Calculated properties

| Compound | System | Method | Remark | Result |
|---|---|---|---|---|
| aqueous-phase scission of the silicon–oxygen bond in Si(OH)F2-OSiH3 (a molecular model for SiO2) by the F⁻ ion | 3 extra explicit H2O, [etchant] = 1 M, associative pathway | LC-ωPBE-D3(BJ)/SMD//B3LYP-D4 | this method missed its lab check | relative Gibbs energy of the pre-reactive complex (25 °C, separated reactants as zero) 14.2 kJ/mol; G(first intermediate, adduct) − G(separated reactants) at 25 °C -7.0 kJ/mol; free energy of the second transition state (formation of the Si–O bond) relative to the isolated reactants at 25 °C 22.5 kJ/mol; ΔG(separated reactants → adduct Int2) at 25 °C 20.5 kJ/mol; relative free energy of TS3 (2 H transfers, 25 °C, isolated reactants = 0) 58.4 kJ/mol; ΔG(separated reactants → adduct IM3) at 25 °C 40.6 kJ/mol |
| aqueous-phase oxidation of the germanium–hydrogen bond of Ge(GeH3)3-H, a cluster representing germanium, by peroxyacetic acid | 3 additional explicit water molecules, 1 M etchant, single-step oxidation | ωB97M-V/C-PCM//B3LYP-D4 | this method missed its lab check | relative Gibbs energy of the pre-reactive complex (25 °C, separated reactants as zero) 37.5 kJ/mol; Gibbs free energy change from the separated reactants to the product complex at 25 °C -325.4 kJ/mol |
| the aqueous cleavage of the Ge-Si bond of GeH2(SiH3)-SiH3 (a cluster model of SiGe) by H3PO4 | 3 further explicit waters, etchant at 1 mol/L, direct path with no adduct | PBE0-D3(BJ)/SMD//B3LYP-D4 | this method missed its lab check | relative Gibbs energy of the pre-reactive complex (25 °C, separated reactants as zero) 29.5 kJ/mol; ΔG‡ relative to separated reactants (Ge–O forming, Ge–Si breaking, 3 H transfers, 25 °C) 179.5 kJ/mol; Gibbs free energy change from the separated reactants to the product complex at 25 °C 28.9 kJ/mol |
| the aqueous oxidation of the Ge-Ge bond of Ge(GeH3)F2-GeH3 (a cluster model of germanium) by HO2⁻ | 3 further explicit waters, etchant at 1 mol/L, multistep oxidation | ωB97M-V/C-PCM//B3LYP-D4 | this method missed its lab check | relative Gibbs energy of the pre-reactive complex (25 °C, separated reactants as zero) 7.1 kJ/mol; ΔG(separated reactants → intermediate adduct) at 25 °C -40.5 kJ/mol; Gibbs free energy change from the separated reactants to the product complex at 25 °C -431.2 kJ/mol |
| reaction in which HCl cleaves the Zr–N bond of ZrF3-NHZr(OH)3, a model fragment of an oxidised zirconium nitride surface, in an aqueous medium | explicit solvation by 3 extra waters, 1 molar etchant in preassociated form, bond from metal to entering group formed first | LC-ωPBE-D3(BJ)/SMD//B3LYP-D4 | this method missed its lab check; includes the metal's uptake of water; the metal may hold too few waters; forms with a further bridge, which can be much lower, were left out | relative Gibbs energy of the pre-reactive complex (25 °C, separated reactants as zero) -180.5 kJ/mol; Gibbs free energy of the first transition state (Zr-Cl bond formation) relative to the separated reactants at 25 °C -148.4 kJ/mol; free energy at 25 °C of the intermediate with the bond unbroken and a new non-aqua ligand on the metal centre, relative to the isolated reactants -203.1 kJ/mol; Gibbs free energy of TS2 (Zr–N bond cleavage) relative to the separated reactants at 25 °C -136.5 kJ/mol; Gibbs free energy change from the separated reactants to the product complex at 25 °C -242.5 kJ/mol |
| H2O2-induced Si–Ge bond oxidation in aqueous medium for a cluster mimicking SiGe beneath a native oxide film (Si(OSiH3)3-GeH3) | with 3 extra water molecules treated explicitly, 1 mol L⁻¹ etchant, oxidation via a multistep mechanism | ωB97M-V/SMD//B3LYP-D4 | this method missed its lab check | relative Gibbs energy of the pre-reactive complex (25 °C, separated reactants as zero) 34.3 kJ/mol; ΔG(separated reactants → intermediate adduct) at 25 °C 100.9 kJ/mol; Gibbs energy of the second transition state relative to the separated reactants (Ge-O forms, Si-Ge breaks, O-O breaks and 2 H transfers, 25 °C) 107.4 kJ/mol; Gibbs free energy change from the separated reactants to the product complex at 25 °C -444.2 kJ/mol |
| the aqueous oxidation of the Si-Si bond of SiH2(OH)-SiH2OH (a cluster model of silicon) by H2O2 | 3 further explicit waters, etchant at 1 mol/L, multistep oxidation | LC-ωPBE-D3(BJ)/SMD//B3LYP-D4 | this method missed its lab check | relative Gibbs energy of the pre-reactive complex (25 °C, separated reactants as zero) 19.2 kJ/mol; G(first intermediate, adduct) − G(separated reactants) at 25 °C 83.3 kJ/mol; ΔG(separated reactants → adduct Int2) at 25 °C 36.9 kJ/mol; Gibbs energy of the third transition state relative to the separated reactants (2 Si-O bonds form, Si-Si breaks, O-O breaks and 2 H transfers, 25 °C) 110.7 kJ/mol; Gibbs free energy change from the separated reactants to the product complex at 25 °C -548.1 kJ/mol |
| aqueous cleavage of the B-O bond of [B(OH)2F-OSiH3]⁻ (a cluster model of borosilicate glass) by acid hydrolysis with H3O⁺ | dissociative route in 1 M etchant with 3 extra explicit solvent waters | ωB97M-V/SMD//B3LYP-D4 | this method missed its lab check | relative Gibbs energy of the pre-reactive complex (25 °C, separated reactants as zero) -9.4 kJ/mol; Gibbs energy of the first transition state relative to the separated reactants (B-O breaks, 25 °C) 23.1 kJ/mol; Gibbs energy of the reaction intermediate referenced to the infinitely separated reactants (after bond scission, with no group in its place, 25 °C) 2.2 kJ/mol; free energy of the second transition state (formation of the B–O bond) relative to the isolated reactants at 25 °C 21.7 kJ/mol; Gibbs free energy change from the separated reactants to the product complex at 25 °C 5.1 kJ/mol |